Calculated properties

Compound & System & Functional & Remark & Infrared band strength per cell for out-of-plane polarisation [km/mol] \\
\hline
Si(110) surface with all other sites capped by H & band of the bend of SiH bonded to two Cl and Ge (the lower in wavenumber of 2 such; one mode per cell) at the reacting site after the step SiH2Cl2(g) → SiHCl2* + H* (at two bonded surface atoms (bare Ge and bare Ge)), simulation cell of 1.3 nm² & rev-vdW-DF2 & not checked against measurements; the product may have lower forms & 63 \\
amorphous SiO2 surface model (OH coverage = 4.1 nm⁻²) & band of the antisymmetric C-H stretch of CH3 bonded to N (the lower in wavenumber of 2 such; 4 modes per cell) at the reacting site before the step O-H* + O-Hf(C5H5)(NMe2)2* → (O)2Hf(C5H5)(NMe2)* + HNMe2 (earlier: HfCp(NMe2)3 binds at O-H and loses NMe2 as HNMe2), simulation cell of 1.5 nm² & r2SCAN+rVV10 & not checked against measurements; one small patch, and a learned potential made the glass & 65 \\